Simulation summary

With r2SCAN, we obtain for ScNb₂Ni₂O₉ [Cmc2₁] a largest atomic spin magnetic moment of 1.350 μ_B. With r2SCAN, we obtain for Zn₂FeO₃F [R-3c] a largest atomic spin magnetic moment of 3.960 μ_B. Calculations on BiNi₂GaO₆ [R3] with PBE+U yield a largest atomic spin magnetic moment of 1.770 μ_B. Calculations on MoCrSi₂ [P2₁] (-2.4% biaxial strain in the (001) plane) with PBEsol (remark: doubtful) yield a largest atomic spin magnetic moment of 0.000 μ_B. With PBE+U, we obtain for CdZnVO₄ [P4₃22] a largest atomic spin magnetic moment of 1.020 μ_B. Calculations on Mn₃Sb [Pm-3m] with PBE yield a largest atomic spin magnetic moment of 1.969 μ_B, a VRH shear modulus G of 91.74 GPa, an E_Hill of 233.7 GPa, an elastic constant C11 of 261.8 GPa, an elastic constant C12 of 127.3 GPa and an elastic constant C44 of 112.9 GPa. Calculations on YCo₃B₄O₁₂ [R32] with r2SCAN yield a largest atomic spin magnetic moment of 0.000 μ_B. Calculations on GdVB4 [Pbam] with PBE+U yield a largest atomic spin magnetic moment of 6.870 μ_B.